hexagonal PbAuO$_2$ (P6$_3$/mmc, hexagonal), -1.6% [0001] uniaxial strain / PBE / mean ε$_{trans}$ 0.862 %
tetragonal Pb$_2$ScSbO$_6$ (P4/mmm, tetragonal), -3% [110] uniaxial strain / PBEsol / mean ε$_{trans}$ 0.779 %
tetragonal InSc$_2$YN$_4$ (I4/mmm, tetragonal), -2.4% [110] uniaxial strain / PBE / mean ε$_{trans}$ 0.548 %
trigonal SnTiS$_4$ (P3m1, trigonal), -2.25% [11$\bar{2}$0] uniaxial strain / PBE+D3(BJ) / mean ε$_{trans}$ 0.481 %
rhombohedral Ga$_6$InSb$_7$ (R3m, rhombohedral), +2% [11$\bar{2}$0] uniaxial strain / PBE / mean ε$_{trans}$ -0.493 %
rhombohedral Ta$_2$CuAgO$_6$ (R32, rhombohedral), +1% [0001] uniaxial strain / PBEsol / mean ε$_{trans}$ -0.334 %
rhombohedral In$_2$Ag (R3m, rhombohedral), +1.5% [11$\bar{2}$0] uniaxial strain / PBE (remark: doubtful: the cells may differ in a second way, such as a distortion that only some of them made, so their differences needn't come from the stated change) / mean ε$_{trans}$ -0.336 %
Tl2Ba2CuO6 (I4/mmm), +4.5% uniaxial strain along [110] / PBE / mean ε$_{trans}$ -1.129 %